## B diffusion along the Σ = 9 (114)[1-10] symmetric tilt boundary in body-centered cubic Mo
r2SCAN results
remark: this method missed its lab check
migration barrier of the interstitial B (along [1-10]): 1.91 eV
migration barrier of the interstitial B (along [22-1]): 3.57 eV

## InSb (F-43m) at a substitutional Be doping level of 2.3×10²⁰ cm⁻³ (In-site dopant fraction x = 1.56%), periodic array of neutral dopants, at the undoped r2SCAN+rVV10 lattice, no spin-orbit coupling
TASK on r²SCAN geometries results
remark: not checked against measurements
Fermi level below the valence band edge: 0.131 eV
Fermi level below the conduction band edge: 0.550 eV

## the first transition state in the aqueous cleavage of the Si-N bond of SiH(OH)2-NHSiH3 (a cluster model of silicon nitride) by H2PO4⁻, 3 further explicit waters, etchant at 1 mol/L, associative path; at this point: Si-O forms
ωB97M-V/SMD//B3LYP-D4 results
Si-N Wiberg bond order (bond to the leaving group): 0.55
intrinsic atomic orbital charge on the central Si: 1.61 e
intrinsic atomic orbital charge on the leaving N: -0.97 e
Si-O Wiberg bond order (forming bond): 0.18

## Al(C2H5)2Br* → Al(C2H5)Br* + C2H5* step on Al-terminated D0₂₃ ZrAl3(110)
rev-vdW-DF2 results
remark: this method puts whole depositions too far uphill
reaction energy (each species adsorbed separately): -0.07 eV

## an O vacancy near the interface of SiO2 on Si0.75Ge0.25(001) strained to Si, 0.9 Å into the Si0.75Ge0.25 from interface 1, total charge 0, reaction: Si-Si + H2O → Si-OH + H-Si
HSE06 results
remark: one path at one site in one model; the bonds that change differ from those named; the reactants have a lower arrangement; not checked against measurements
energy of the initial state relative to the neutral site alone and H2O in the gas: 0.11 eV

## first transition state in the aqueous oxidation of the Si-H bond of SiH(GeH3)2-H (a cluster model of SiGe) by H2O2 with HF, 3 further explicit waters, etchant at 1 mol/L, its parts already together, multistep oxidation; at this point: Si-O forms and H transfer
B3LYP-D4/C-PCM results
Si-H distance (bond to the leaving group): 1.496 Å
magnitude of the imaginary frequency: 206 cm-1
Si-O distance (forming bond): 1.911 Å
angle between the forming bond and the bond to the leaving group: 81 degrees

## AlH(CH3)2 adsorbate on Al/Ni-terminated NiAl(110) with a preadsorbed iPr-dad density of 1.2 nm⁻², 1.64 nm² cell, iPr-dad: 1,4-diisopropyl-1,4-diazabutadiene
rev-vdW-DF2 results
remark: this method missed its lab check on clean surfaces; the clean surface's cell may differ in width
change in adsorption energy from the clean surface (positive if weaker): -0.05 eV

## NbSi2 (space group P6_222), vacancy-mediated nickel diffusion, on Si's site, paired with a vacancy of Si
r2SCAN results
Bader charge of Ni (at the transition state): -0.40 e
magnetic moment of Ni (at the transition state): 0 μB
relaxation volume (at the transition state): 0.0 Å³
shortest Ni-Si distance (at the transition state): 2.27 Å
shortest Ni-Nb distance (at the transition state): 2.55 Å

## gaseous Sn(OEt)4, name: tetraethoxotin
ωB97M-V//ωB97X-D3(BJ) results
O 2p share of the orbital emptied by vertical ionization: 74 %
H 1s share of the orbital emptied by vertical ionization: 12 %
C 2p share of the orbital emptied by vertical ionization: 11 %
root-mean-square radius of the orbital emptied by vertical ionization: 1.9 Å

## bare a-Al2O3 surface, Zn atom (in C2H5Zn; bonded to C, and to 2 O of the surface) of reacted ZnEt2 (split into C2H5Zn (on O) and C2H5 (on Al)), coverage 0.90 per nm²
HSE06 ΔSCF on r²SCAN+rVV10 geometries results
remark: not checked against measurements; one small patch, and a learned potential made the glass; other products may be lower
core-level Zn 2p3/2 binding-energy shift (relative to Zn bonded to 2 C in gaseous ZnEt2): -0.54 eV

## Ta GB diffusion in fcc Rh (along the Σ3(112)[1-10] STGB)
r2SCAN results
remark: this method missed its lab check
segregation energy from its most stable site in bulk Rh (negative if bound): -0.10 eV

## bare Si0.5Ge0.5(100) in the p(2×2) buckled-dimer reconstruction, F atom (bonded to Ge of the surface) of reacted SF6 (split into F3S (on Ge), F (on Ge) and 2 × F (on Si)), coverage 0.82 per nm²
r²SCAN ΔSCF on r²SCAN+rVV10 geometries results
remark: its lab check passed, but had no case like this; one random arrangement of the alloy; other products may be lower
core-level F 1s binding energy (from the vacuum level of the adsorbate-free surface, calibrated to one measured line): 688.92 eV

## the second transition state in the aqueous cleavage of the Si-Ge bond of Si(OH)F2-GeH3 (a cluster model of SiGe) by HF, 3 further explicit waters, etchant at 1 mol/L, associative path; at this point: Si-Ge breaks and 2 H transfers
ωB97M-V/SMD//B3LYP-D4 results
Si-Ge Wiberg bond order (bond to the leaving group): 0.18
intrinsic atomic orbital charge on the central Si: 2.06 e
intrinsic atomic orbital charge on the leaving Ge: -0.34 e

## a-Ga-Zn-O (cation ratio Ga:Zn = 1:5), O atom (neighbours Zn at 1.82 Å (which has 3 O), Zn at 1.98 Å (4 O), Zn at 2.03 Å (4 O), Zn at 2.03 Å (4 O); 3.03 Å from the defect) at an O vacancy (charge +2; the missing O was bonded to 5 Zn; nearest metals Zn at 2.3 Å, Zn at 2.3 Å, Zn at 2.4 Å, Zn at 2.6 Å and Zn at 2.7 Å)
r²SCAN with half a core hole results
remark: such values missed their lab check; a learned potential made the glass; includes a lasting rearrangement of the glass
shift of the onset of the O K-edge absorption (relative to the same atom without the defect): 0.08 eV
shift of the centroid of the O K-edge absorption (relative to the same atom without the defect): 0.29 eV

## GaP, silicon–vacancy defect pair (Si_Ga–V_P), charge -1, spin 1/2, about C1 symmetry, nucleus: P with 4 Ga at 2.35 to 2.40 Å, 2.4 Å from the atom with the most spin, mean of 2 alike
r²SCAN on HSE06 geometries results
remark: a lower, rearranged state exists
net spin on the atom (in its Voronoi cell): 0.043 electrons

## ZnGaInO4 (space group P2/m), tungsten–zinc defect pair (W_In–Zn_Ga), Ga and Zn ordered in rows, charge +1, spin 1/2, on the In site with 6 O at a mean 2.19 Å, about C1 symmetry, nucleus: W with 6 O at 1.87 to 2.07 Å, part of the defect and with the most spin
PBEsol on HSE06 geometries results
remark: transition-metal guests' couplings missed their lab check; much of the isotropic part may be the PAW potential's error; the PAW potential made test molecules' isotropic parts too large; the orbital term is left out, and may be large; the isotropic part lacks core polarization
isotropic ¹⁸³W hyperfine coupling a: -32.8 MHz